Calculated properties

compound, symmetry, case, method, result
Ag2WS4, I-42m, +1% uniaxial strain along [100], DD-RSH-CAM, calculated energy gap 2.55 eV
AgAuC2Ir2Lu4, I4/mmm, applied [100]–[001] shear of +3.38%, vdW-DF-C09, DOS near E_F (about ±0.2 eV) 0.276 states/eV per atom